First-principles data

sixfold-coordinated site on ScF₃(100), reaction Sc* + 3 F* + 2 HCl(g) → Sc vacancy + ScFCl2(g) + 2 HF(g) at a top Sc atom (originally bonded to 6 F), A = 1.62 nm² per surface cell | HSE06-D3(BJ)//r²SCAN+rVV10 (remark: r2SCAN+rVV10 missed its lab check on which materials etch; includes a rearrangement of the surface; the vacancy's form may be peculiar to r2SCAN+rVV10) | overall energy of reaction per atom etched 5.21 eV
YF₃ bulk phase in Pnma, etch reaction YF3(s) + HCl(g) → YF2Cl(g) + HF(g) | HSE06-D3(BJ)//r²SCAN+rVV10 (remark: only r2SCAN+rVV10 has a lab check's verdict) | overall energy of reaction per atom etched 4.44 eV